Calculated properties

| Formula | Symmetry | System | Theory | Result |
|---|---|---|---|---|
| MnVW4Se12 | P-6 | - | r²SCAN+rVV10 | bulk elastic modulus 45 GPa |
| monoclinic Sn2Ta2Ti7C6As2 | P2/m | - | r2SCAN meta-GGA | net magnetization 0.00 μ_B/atom |
| cubic Pt15Rh4Ti13N6 | Pm-3m | - | GGA-PBEsol | formation energy from the elements -1.10 eV atom⁻¹ |
| orthorhombic CdCa2SrS4 | Cmmm | - | HSE06 hybrid DFT | computed min. direct gap 3.50 eV; bandgap calculated with spin–orbit coupling (SOC) 3.44 eV |
| orthorhombic TiLa2O5(010) | - | slab: large | the study of adsorption in HSE06+D4 (starting from r²SCAN's structures) | OH adsorption energy (HSE06+D4) 1.85 eV |
| orthorhombic CoTa | Pnma | - | r2SCAN meta-GGA | average energy of a set of vacancies 2.62 eV |
| orthorhombic Ga2BiLaO6 | Cmc21 | - | r²SCAN, without spin-orbit coupling, over all directions | m_e* 0.63 m₀ |
| hexagonal Al3AuCa3Ge2 | P-62m | - | r²SCAN+rVV10 | bulk elastic modulus 72 GPa |
| rhombohedral Nb2PbO6 | R3m | ion: O, by: vacancy, directions: 3 | a learned potential (on structures that it relaxed and DFT didn't) | ML-potential V_O diffusion barrier E_mig for transport in all three directions 0.56 eV |
| hexagonal Al2Be3N4 | P63/mmc | F substituting for N (F_N) | the study of a defect (r²SCAN, against HSE06's band edges) | E_form (mid-gap Fermi level, growth conditions favoring the defect) 0.48 eV |
| cubic FeHfSb | F-43m | - | r2SCAN meta-GGA | largest atom-resolved magnetic moment 1.52 μ_B; magnetization 0.20 T; absolute value of the spin polarization at E_F 100 %; ferromagnetic stabilization energy relative to the lowest competing magnetic order 23 meV per magnetic atom |
| Y3O2 | Immm | - | r2SCAN meta-GGA | V/N 17.6 A^3/atom |